First-principles data

formula & system & method & remark & result \\
\hline
Si0.5Ge0.5(100)-(2×1), with one H on each dimer atom & etch step (*GeH)(*Si)2SiH + HCl(g) → (*GeH)(*Si)SiHCl + *SiH (HCl breaking the Si-Si back bond), at the Si that starts bonded to H at 1.49, Si at 2.35, Si at 2.36 and Ge at 2.46 Å, whose 2.36 Å bond breaks, 1.22 nm² cell & HSE06-D3(BJ)//r2SCAN+rVV10 & its k-points omit Γ, so the gap may be too wide; one random arrangement of the alloy & theoretical pre-reaction bandgap of the thin slab with surface states 2.07 eV; energy of the highest occupied state of the initial slab, referenced to vacuum -5.27 eV; LUMO level of the slab before the etch step (E$_{vac}$ = 0) -3.20 eV; theoretical electronic band gap of the thin slab in the transition structure, with surface states included 2.05 eV; theoretical electronic band gap of the product-adsorbed thin slab, with surface states included 2.16 eV \\
hydroxylated (101) face of α-cristobalite (SiO$_2$) bearing 4.9 Q³ silanols per nm² & etch step (*O)3Zr(OH) + HF(g) + H2O(g) → (*O)3ZrF + H2O(g) + H2O(g) (HF replacing OH, with H2O as the proton's relay; Zr in place of the reacting Si atom), 1.63 nm² surface cell & HSE06-D3(BJ)//r2SCAN+rVV10 & the saddle covers only a later part of the step; the saddle may be that of another motion & theoretical electronic band gap of the thin slab in the transition structure, with surface states included 7.17 eV \\
β-Si$_3$N$_4$(0001) (NH$_2$: 6.0 nm⁻², NH: 6.0 nm⁻²) & etch step (*N)2(*NH)SiF + H2O(g) → (*N)2SiF(OH)···*NH2 (H2O adding across the Si-N back bond (to *NH); biaxially strained by +4%), 1.62 nm² surface cell & r2SCAN+rVV10 & - & theoretical pre-reaction bandgap of the thin slab with surface states 3.98 eV; theoretical electronic band gap of the thin slab in the transition structure, with surface states included 4.01 eV; theoretical electronic band gap of the product-adsorbed thin slab, with surface states included 3.86 eV \\
Si(100)-(2×1), with one H on each dimer atom & reaction Si-H* + SiH3(NSi2H6) → Si-NSi2H6* + SiH4 (ligand's swap with surface hydrogen), 1.18 nm² cell & HSE06-D3(BJ)//r2SCAN+rVV10 & its k-points omit Γ, so the gap may be too wide & theoretical pre-reaction bandgap of the thin slab with surface states included 2.12 eV; energy of the slab's highest occupied state with respect to vacuum prior to reaction -5.50 eV; vacuum-aligned lowest empty level of the slab before the surface reaction -3.38 eV; theoretical gap between the highest occupied and lowest unoccupied levels of the reacted thin slab (surface states included, any gaseous product removed) 2.08 eV; slab HOMO energy vs. vacuum after reaction (any gas-phase product removed) -5.41 eV; energy of the slab's lowest unoccupied state relative to the vacuum level after reaction and removal of any gas-phase product -3.33 eV \\
H-terminated Ge(100)-(2×1) (one H per dimer atom) & etch step (*Ge)GeH3 + H(g) → *Ge• + GeH4(g) (H• breaking the last Ge-Ge back bond; once the site has reacted with 2 H2), 1.28 nm² surface cell & HSE06-D3(BJ)//r2SCAN+rVV10 & its k-points omit Γ, so the gap may be too wide; may include the relief of strain in an etched pit & theoretical electronic band gap of the thin slab model at the end of the step, including surface states, with any evolved gas removed 0.80 eV; slab HOMO energy vs. vacuum after reaction, with any gas-phase product removed -4.84 eV; slab LUMO energy vs. vacuum after reaction, with any gas-phase product removed -4.04 eV \\
H-covered 4H-SiC(0001) & neutral Ga atom on Si's site, 0.98 nm² cell & HSE06-D3(BJ)//r2SCAN+rVV10 & its electronic state is in doubt; its k-points omit Γ, so the gap may be too wide & theoretical gap of the thin slab with its surface states (with Ga in the top atomic layer) 0.20 eV; highest occupied level of the slab (with Ga in the top atomic layer, relative to vacuum) -6.64 eV; lowest unoccupied level of the slab (with Ga in the top atomic layer, relative to vacuum) -6.44 eV \\
GaN(10$\bar{1}$0) (clean surface) & etch step (*N)2(*NH)GaCl → the surface without it + GaCl(g) (GaCl leaving; once the site has reacted with 1 HCl), 0.99 nm² surface cell & r2SCAN+rVV10 & - & theoretical pre-reaction bandgap of the thin slab with surface states 1.99 eV; theoretical electronic band gap of the thin slab model at the end of the step, including surface states, with any evolved gas removed 0.51 eV \\
clean Si(001)-2×1, strained by −1.5% in its plane & neutral C atom on Si's site, 2.29 nm² supercell & HSE06-D3(BJ)//r2SCAN+rVV10 & its k-points omit Γ, so the gap may be too wide & theoretical gap of the thin slab with its surface states (with C in the third atomic layer (between the dimer rows)) 0.97 eV; highest occupied level of the slab (with C in the third atomic layer (between the dimer rows), relative to vacuum) -5.45 eV; lowest unoccupied level of the slab (with C in the third atomic layer (between the dimer rows), relative to vacuum) -4.48 eV; theoretical gap of the thin slab with its surface states (with C in the third atomic layer (under a dimer row)) 1.02 eV; highest occupied level of the slab (with C in the third atomic layer (under a dimer row), relative to vacuum) -5.49 eV; lowest unoccupied level of the slab (with C in the third atomic layer (under a dimer row), relative to vacuum) -4.47 eV \\